Simulation summary

Calculations on the aluminum-aluminum pair (AlSi–AlSi) in low quartz (silicon(IV) oxide) (most favourable atomic arrangement for each defect charge) with HSEsol (remark: the supercell may bias an open shell's anisotropy; not checked against measurements) yield a lowest principal value of the defect elastic dipole, q = -1, Fermi energy at the valence-band maximum (expansion positive) of 0.3 eV, an intermediate principal double-force moment of the defect (elastic dipole, positive = expansive), charge -1, Fermi level at the top of the valence band of 4.1 eV and a largest principal value of the elastic dipole tensor in charge state -1 with the Fermi level at the VBM (positive for lattice expansion) of 6.8 eV. Calculations on an O atom (neighbours Ga at 1.84 Å (which has 4 O), Ga at 1.86 Å (4 O), Ga at 1.98 Å (3 O); 2.16 Å from the defect) at an O vacancy (charge 0; the missing O was bonded to 3 Ga; nearest metals Ga at 1.4 Å, Ga at 1.6 Å, Ga at 2.3 Å, Ga at 3.1 Å and Ga at 3.6 Å) in amorphous-phase Ga2O3 with HSE06 ΔSCF on r²SCAN geometries (remark: not checked against measurements; a learned potential made the glass) yield an oxygen 1s core-level binding energy minus its mean value in the film without defects of 0.78 eV. With rev-vdW-DF2, we obtain for an ordered monolayer of C6H6O (R-OH → RO* + ½ H2, R = phenyl) on bare Ta(110) (5.21 molecules per nm², 2 per cell) (remark: this kind of calculation missed its lab check; such tilts were far too large) an average tail tilt angle from the surface normal of 10 degrees. With HSE06, we obtain for indium-site antimony (SbIn) in ordered In0.5Al0.5P [P-4m2, no. 115] a (+/2+) defect level above the top of the valence band of 0.99 eV, a (+/2+) defect level below the bottom of the conduction band of 1.27 eV, a (0/+) defect level above the top of the valence band of 1.36 eV, a (0/+) defect level below the bottom of the conduction band of 0.91 eV, a (−/0) defect level above the top of the valence band of 2.11 eV and a (−/0) defect level below the bottom of the conduction band of 0.15 eV. With ωB97M-V/SMD//B3LYP-D4, we obtain for the aqueous cleavage of the Ge-Ge bond of Ge(GeH3)2(OH)-GeH3 (a cluster model of germanium) by acid hydrolysis with H3O⁺ (reactants plus 3 explicit H2O, etchant conc. 1 M, direct non-adduct route) (remark: this method missed its lab check; probably too high, as the hydronium must stay beside the bond; ωB97M-V's barriers for Ge and SiGe are far above those from measured etch rates) a gas-phase electronic contribution to ΔG‡ at 25 °C of 149.1 kJ/mol, an implicit solvation term in ΔG‡ (25 °C) of -43.7 kJ/mol, a ZPE correction to the activation free energy at 25 °C of 0.6 kJ/mol, a thermal enthalpy contribution to ΔG‡ at 25 °C of -2.7 kJ/mol and a −TΔS‡ at 25 °C of 60.3 kJ/mol. Calculations on iron at an interstitial site (Fe_{i}) in normal spinel magnesium aluminium oxide with DD-RSH-CAM (remark: a lower state may be missing; a charge may not be stable; this method missed its lab check) yield a lowest stable defect charge state of -2 e. Calculations on the reaction Ge-H* + SiH(NMe2)3 → Ge-SiH(NMe2)2* + HNMe2 (ligand exchange on a hydrogen-ended surface) on Ge(100)-(2×1):H, one H per surface dimer atom (lateral cell area of 1.28 nm²) with HSE06-D3(BJ)//r²SCAN+rVV10 (remark: not checked against measurements) yield an adsorption energy before reaction (negative if bound) of -0.70 eV, a reaction energy from separated reactants to separated products of -0.31 eV and a reaction energy to the adsorbed product state, referenced to the separated reactants, before desorption of -0.19 eV. Calculations on the reaction Ga(C2H5)3(g) + NH2* → NH(Ga(C2H5)2)* + C2H6(g) (exchange with a surface group; the two bonds swap partners) at a surface In atom on H-passivated InN(0001), except at the reaction site (0.75 ML H coverage, H on an adjacent In, 1.30 nm² surface cell) with RPBE//r²SCAN+rVV10 (remark: not checked against measurements; the surface rearranged as it relaxed) yield a reaction energy from separated reactants to separated products of -0.20 eV, a reaction energy to the adsorbed product state, referenced to the separated reactants, before desorption of -0.03 eV and a ΔE_des of the gaseous product of -0.17 eV. Calculations on Mg on Ga's site next to interstitial F in wurtzite GaN [P63mc] (charge -1, spin 1/2, about Cs symmetry) with DD-PBE0 on HSE06 geometries yield a spin population summed over all F atoms of 0.08 electrons, a spin population summed over all Ga atoms of -0.01 electrons, a spin population summed over all Mg atoms of 0.00 electrons and a spin population summed over all N atoms of 0.93 electrons. Calculations on Ag solute in hafnium(IV) carbide [Fm-3m, no. 225] (chemical potentials bounded by the elemental phases or spontaneous vacancy formation, competing compounds not considered) with optB86b-vdW on r²SCAN geometries (remark: not checked against measurements) yield an equilibrium activation energy for diffusion by the interstitial mechanism, relative to its most stable site (Hf-rich limit) of 7.20 eV and an equilibrium activation energy for diffusion by the interstitial mechanism, relative to its most stable site (C-rich limit) of 5.78 eV. Calculations on the band of the bend of OH bonded to Mo and Si (the higher in wavenumber of 2 such; one mode per cell) at the reacting site after the step O-H* + MoO2Cl2 → O-MoO2Cl* + HCl on 4H-SiC(0001), with one OH on each top Si atom (1.0 nm² cell) with rev-vdW-DF2 (remark: an idealized termination; the product may have lower forms) yield a wave number (harmonic) of 1057 cm^-1. With HSE06 on r²SCAN geometries, we obtain for an O atom (bonded to 2 In, 1 Ga and 1 Zn; 2.96 Å from the defect) at an O vacancy with one H 2.3 Å away (charge -1; as H on metal; the missing O was bonded to 2 In and 1 Ga; the metals nearest to the vacant site are Ga at 1.4 Å, In at 1.8 Å, In at 2.2 Å, Ga at 3.3 Å and Zn at 3.5 Å) in InGaZnO4 quenched into the amorphous state at 3 K ps⁻¹ (remark: such values missed their lab check; a learned potential made the glass; metals trap two of the electrons, and in HSE06 such forms are almost never as stable as charge +1) a C_Q (e²qQ/h) of ¹⁷O of -2.67 MHz. Calculations on a Ge adatom on Ru(10-10) with PBEsol (remark: the same calculation in r2SCAN+rVV10 missed its lab check on barriers) yield an Ed (hopping, easiest direction) of 0.492 eV and a surface migration energy by the hopping mechanism, second easiest direction of 1.166 eV. Calculations on the reaction O-AlMe(OiPr)* + O3 → O-AlMe(OCMe2-OOOH)* (oxidant's insertion; following O-H* + AlMe2(OiPr) → O-AlMe(OiPr)* + CH4; the grafted Al is bonded to one O and one OH of the surface) on hydroxylated α-Al2O3(0001), with 15.3 bridging OH per nm² (1.37 nm² cell) with transition-state theory on HSE06-D3(BJ)//r²SCAN+rVV10 (remark: not checked against measurements; a barrierless path may exist; a higher saddle may lie on the way; a lower path may exist; a spin crossing wasn't calculated; an electron probably moves on adsorption; its electronic state is in doubt; one determinant describes ozone poorly; the surface has already gained unpaired spins) yield a common logarithm of the rate constant in s⁻¹ for the adsorbed reactant to cross the barrier at 100 °C of 1.1, a common logarithm of the rate constant in s⁻¹ for the adsorbed reactant to cross the barrier at 200 °C of 3.6, a common logarithm of the rate constant in s⁻¹ for the adsorbed reactant to cross the barrier at 300 °C of 5.2 and a common logarithm of the rate constant in s⁻¹ for the adsorbed reactant to cross the barrier at 400 °C of 6.3. Calculations on Mg solute in molybdenum monophosphide [P-6m2, no. 187] (chemical potentials bounded by the elemental phases or spontaneous vacancy formation, competing compounds not considered) with optB86b-vdW on r²SCAN geometries (remark: not checked against measurements) yield an equilibrium activation energy for diffusion by the interstitial mechanism, relative to its most stable site (Mo-rich limit) of 5.26 eV and an equilibrium activation energy for diffusion by the interstitial mechanism, relative to its most stable site (P-rich limit) of 6.63 eV. Calculations on an O atom (bonded to 3 Ga; 2.62 Å from the defect) at interstitial H (charge +1; as a hydroxyl; nearest metals Ga at 2.3 Å, Ga at 2.5 Å, Zn at 2.6 Å, Ga at 2.6 Å and Zn at 3.1 Å) in a-GaZnO (Ga:Zn = 5:1) with LAK on r²SCAN geometries (remark: such values missed their lab check; a learned potential made the glass) yield a C_Q (e²qQ/h) of ¹⁷O of 5.99 MHz. Calculations on an Sb atom occupying an Mo site in amorphous Mo2C (averaged over sites) with r2SCAN (remark: not checked against measurements; a learned potential made the glass; some hops differ from the host atom's; only 2 sites gave a value; sites were chosen for an easy hop of the host's atom) yield a relative activation energy for vacancy hopping vs Mo (barrier difference less binding) of -0.82 eV. Calculations on isolated Rh(ads) at step B (triangular microfacet) of Al(111) with transition-state theory on r²SCAN+rVV10 (remark: this method missed its lab check on barriers; the adatom is metastable, as it's lower once it enters or rearranges the surface) yield an interlayer mass-transport rate per path, hopping mechanism, downward, at 25 °C of 170 s⁻¹, an interlayer mass-transport rate per path, hopping mechanism, downward, at 100 °C of 19000 s⁻¹, an interlayer mass-transport rate per path, hopping mechanism, downward, at 250 °C of 4.3e+06 s⁻¹ and an interlayer mass-transport rate per path, hopping mechanism, downward, at 400 °C of 8.5e+07 s⁻¹. With r²SCAN+rVV10//rev-vdW-DF2, we obtain for the Langmuir–Hinshelwood step Pt(acac)2* + O* → Pt(acac)* + CH3C(O)2CHC(CH3)O* over Pt(111) (acac: acetylacetonate) (remark: the same calculation in rev-vdW-DF2 missed its lab check; the saddle is only one stage's, and another may be higher; DFT didn't follow the whole path) an activation energy Ea (reference: reactants adsorbed separately) of 1.72 eV. With LAK on r²SCAN geometries, we obtain for an O atom (bonded to 2 In and 1 Zn at 1.84 to 2.06 Å) in amorphous In-Ga-Zn-O (In:Ga:Zn = 4:1:1) (defect-free, melt-quenched sample 6) (remark: such values missed their lab check; a learned potential made the glass) a C_Q (e²qQ/h) of ¹⁷O of 5.02 MHz. Calculations on an O atom (bonded to 2 In and 1 Ga; 3.40 Å from the defect) at two interstitial H from a split H2 (charge 0; as one H on metal and a hydroxyl; the metals nearest to either H are Zn at 1.6 Å, Zn at 1.9 Å, Ga at 2.3 Å, Zn at 2.5 Å and In at 2.7 Å) in amorphous In-Ga-Zn-O (In:Ga:Zn = 3:1:2) with r2SCAN (remark: such values missed their lab check; a learned potential made the glass; includes a lasting rearrangement of the glass) yield a C_Q (e²qQ/h) of ¹⁷O of 5.00 MHz and a η (EFG) of 0.18. Calculations on the chlorine-vacancy pair (ClS–VMo) in molybdenite (moly disulfide) [P63/mmc, no. 194] (2H polytype, at the measured lattice, charge -3, atom: S with 2 Mo at 2.35 to 2.36 Å, 2.5 Å from the defect) with r2SCAN yield a QTAIM atomic charge of S in the ground state of -0.61 e and a Δq_Bader(S) relative to the pristine bulk of 0.01 e. Calculations on the vapor-phase ligand metathesis of W(CH3)3F3 with Al(CH3)3 giving W(CH3)4F2 and Al(CH3)2F with ωB97M-V//ωB97X-D3(BJ) (remark: not checked against measurements) yield a ΔH of reaction at 298 K of -47.7 kJ/mol, a ΔG_rxn (100 °C, 1 bar) of -46.3 kJ/mol, a ΔG_rxn (200 °C, 1 bar) of -46.1 kJ/mol, a ΔG_rxn (300 °C, 1 bar) of -46.0 kJ/mol and a ΔG_rxn (400 °C, 1 bar) of -45.8 kJ/mol. Calculations on Pt on Ga's site in zinc-blende GaP [F-43m] (charge -2, spin 1/2, about Cs symmetry, nucleus: P with 4 Ga at 2.35 to 2.38 Å, 5.88 Å from the atom with the most spin) with PBEsol on HSE06 geometries (remark: the isotropic part lacks core polarization; in a test radical the isotropic part was over 25% off the all-electron value) yield an isotropic ³¹P hyperfine coupling constant of 38.8 MHz and an axial hyperfine parameter b of phosphorus-31 (with A∥ = a + 2b) of 3.84 MHz.